DFT results

a free-standing (110) film of 8 cation layers cut from monoclinic (P21/c) ZrO2, with 1 NH3 taken up on each face per 39 Å² cell | r2SCAN+rVV10 (remark: not checked against measurements; sensitive to the arrangement of H) | absolute vacuum-level difference between the two surfaces 0.00 eV | ΔIP vs. bare film (bulk VBM reference, mean of both surfaces) -1.21 eV
freestanding (1̄11)-oriented monoclinic Hf₀.₅Zr₀.₅O₂ (P21/c) thin film with a thickness of 5 cation layers, Hf/Zr alternating plane by plane, after adsorption of 5 H₂O per side per 44 Å² cell | r2SCAN on r2SCAN+rVV10 geometries (remark: not checked against measurements; some molecules are loosely bound and turn easily; sensitive to the arrangement of H) | absolute vacuum-level difference between the two surfaces 0.09 eV
slab model of the tetragonal HfO₂ (101) surface (P42/nmc, free-standing, 5 cation layers), orientation given for a 3.6 × 3.6 × 5.2 Å bulk cell, each surface carrying 4 adsorbed H₂O per 45 Å² | r2SCAN+rVV10 (remark: not checked against measurements; it may have no barrier to the lower form; some molecules are loosely bound and turn easily; sensitive to the arrangement of H; only metastable) | absolute vacuum-level difference between the two surfaces 0.24 eV | ΔIP vs. bare film (bulk VBM reference, mean of both surfaces) -1.31 eV